compound  system  theory  minimum non-bonding separation of adsorbate Al from surface H [angstrom]  largest-magnitude change in Al-Cl bond length on adsorption (signed) [angstrom]
AlMe2Cl adsorbed on Co(0001), with a full layer of H in fcc hollows  coverage 1.19 × 10¹⁴ cm⁻², molecular state  r2SCAN+rVV10  2.30  0.026